compound & space group & case & theory & remark & result & lab value \\
\hline
HfSn4Se7Te3 & P3m1 & - & OFR2 & - & density of electronic states g(E) within roughly 0.4 eV on either side of the Fermi level 0.235 states/eV per atom & - \\
cubic Zr$_4$Ir$_7$Ge$_6$ & Im$\bar{3}$m & - & TPSS & - & density of electronic states g(E) within roughly 0.4 eV on either side of the Fermi level 0.314 states/eV per atom & - \\
SnMo3SSe7 & Pm & - & rev-vdW-DF2 & - & density of electronic states g(E) within roughly 0.4 eV on either side of the Fermi level 0.274 states/eV per atom & - \\
VCoSi & Pnma & - & vdW-DF-cx & - & density of electronic states g(E) within roughly 0.4 eV on either side of the Fermi level 0.734 states/eV per atom & - \\
trigonal Ga$_2$B$_4$N$_5$As & P3m1 & - & DFT-LDA & - & density of electronic states g(E) within roughly 0.4 eV on either side of the Fermi level 0.134 states/eV per atom & - \\
Pd10SeS7 & P1 & +2% uniaxial strain along [010] & OFR2 & - & density of electronic states g(E) within roughly 0.4 eV on either side of the Fermi level 0.443 states/eV per atom & - \\
cubic TiTa$_2$Mo & Pm$\bar{3}$m & - & LAK & - & density of electronic states g(E) within roughly 0.4 eV on either side of the Fermi level 1.269 states/eV per atom & - \\
orthorhombic CoPd$_7$Pt & Imm2 & spin-paired calculation & DFT (r2SCAN) & - & density of electronic states g(E) within roughly 0.4 eV on either side of the Fermi level 1.793 states/eV per atom & - \\
C12H8Br2AgN4 & #2 & with the lattice vectors of C12H8Br2CuN4 & HSE06+D3(BJ) & doubtful: a missing or small moment may come from starting with too little spin, or none & density of electronic states g(E) within roughly 0.4 eV on either side of the Fermi level 0.104 states/eV per atom & - \\
Ag5Te2Se & C2/c & +2.4% biaxial strain in the (001) plane, other dimensions held & DFT (PBEsol) & doubtful: the average over energy may be far from the value at the Fermi level itself, and can even change the other way & density of electronic states g(E) within roughly 0.4 eV on either side of the Fermi level 0.368 states/eV per atom & - \\
orthorhombic Co$_2$BiSbO$_8$ & Immm & - & PBEsol+U & - & density of electronic states g(E) within roughly 0.4 eV on either side of the Fermi level 0.215 states/eV per atom & - \\
tetragonal CeSi$_2$ & I4$_1$/amd & - & MS-B86bl & doubtful: the result may have an error that comes from the set-up or the analysis & density of electronic states g(E) within roughly 0.4 eV on either side of the Fermi level 1.648 states/eV per atom & - \\
monoclinic W$_6$Si$_3$C$_2$N & P2 & - & hybrid DFT (HSE06) & - & density of electronic states g(E) within roughly 0.4 eV on either side of the Fermi level 0.337 states/eV per atom & - \\
tetragonal SnZnO$_2$ & P4mm & - & r2SCAN+rVV10 & - & density of electronic states g(E) within roughly 0.4 eV on either side of the Fermi level 0.147 states/eV per atom & - \\
hexagonal NbSe$_2$ & P6$_3$mc & - & rev-vdW-DF2 & - & density of electronic states g(E) within roughly 0.4 eV on either side of the Fermi level 0.743 states/eV per atom & - \\
monoclinic Mn$_3$Co$_2$IrSi$_6$ & C2/m & - & r2SCAN+rVV10 & - & density of electronic states g(E) within roughly 0.4 eV on either side of the Fermi level 0.289 states/eV per atom & - \\
Pd6AuCu2Sn3 & Pmmm & - & r2SCAN+SOC & - & density of electronic states g(E) within roughly 0.4 eV on either side of the Fermi level 0.426 states/eV per atom & - \\
NbAu & Pnma & - & HISS & - & density of electronic states g(E) within roughly 0.4 eV on either side of the Fermi level 0.537 states/eV per atom & - \\
orthorhombic AgGaTe$_2$ & Amm2 & - & DFT (r2SCAN) & - & density of electronic states g(E) within roughly 0.4 eV on either side of the Fermi level 0.244 states/eV per atom & - \\
Zr4Mo4SiGe3 & Pm & - & hybrid DFT (HSE06) & - & density of electronic states g(E) within roughly 0.4 eV on either side of the Fermi level 0.345 states/eV per atom & - \\
tetragonal WCu$_3$ & I4/mmm & - & DFT (PBEsol) & - & density of electronic states g(E) within roughly 0.4 eV on either side of the Fermi level 0.617 states/eV per atom & - \\
orthorhombic Cu$_2$ZnGeSTe$_3$ & Amm2 & - & DFT (r2SCAN) & - & density of electronic states g(E) within roughly 0.4 eV on either side of the Fermi level 0.326 states/eV per atom; energy difference ΔE with respect to the Cm ordered configuration 34.81 meV/atom & - \\
HfTiCo2B6 & C2/m & - & r2SCAN+rVV10 & - & density of electronic states g(E) within roughly 0.4 eV on either side of the Fermi level 0.229 states/eV per atom & - \\
trigonal ordered Si$_{1.5}$Sn$_{0.5}$C & P3m1 & - & rVV10 & - & density of electronic states g(E) within roughly 0.4 eV on either side of the Fermi level 0.120 states/eV per atom & - \\
tetragonal TaNbAu$_8$Ag$_2$ & P4/mmm & uniaxial ε_[001] = +1.5%, ε$_⊥$ = 0 & DFT (PBEsol) & - & density of electronic states g(E) within roughly 0.4 eV on either side of the Fermi level 0.465 states/eV per atom; applied uniaxial stress (σ > 0 for tension) 2.755 GPa & - \\
bcc Fe & Im-3m & spins parallel & DFT-LDA & - & density of electronic states g(E) within roughly 0.4 eV on either side of the Fermi level 1.082 states/eV per atom; spin polarization near the Fermi level 26.89 %; highest spin moment of any atom 1.982 Bohr magnetons & Fe (bcc, Im-3m): ordered moment 2.2 μB (for Fe, 0 K, neutron diffraction) \\
hexagonal La$_2$Pt$_8$NiPd & P6/mmm & -1% (10$\bar{1}$0) biaxial strain & hybrid DFT (HSE06) & - & density of electronic states g(E) within roughly 0.4 eV on either side of the Fermi level 0.535 states/eV per atom & - \\
Ba3La6CoCu2 & P-31c & - & vdW-DF3-opt1 & - & density of electronic states g(E) within roughly 0.4 eV on either side of the Fermi level 1.581 states/eV per atom & - \\
rhombohedral ScBi & R$\bar{3}$m & constrained to the AmBi lattice & HISS & - & density of electronic states g(E) within roughly 0.4 eV on either side of the Fermi level 0.097 states/eV per atom & - \\
tetragonal ScZr$_3$Cu$_4$ & I4/mmm & I4/mmm site ordering, fraction of unlike pairs = 50% & DFT (PBEsol) & - & density of electronic states g(E) within roughly 0.4 eV on either side of the Fermi level 1.103 states/eV per atom; energy difference ΔE with respect to the P4/mmm ordered configuration 8.658 meV/atom & - \\
monoclinic W$_2$MoAl$_7$Co & Cm & - & HISS & - & density of electronic states g(E) within roughly 0.4 eV on either side of the Fermi level 0.275 states/eV per atom & - \\
FePtF6 & P-31c & spins ferromagnetic & rev-vdW-DF2 & - & density of electronic states g(E) within roughly 0.4 eV on either side of the Fermi level 0.434 states/eV per atom; spin polarization near the Fermi level -96.26 %; highest spin moment of any atom 3.786 Bohr magnetons & - \\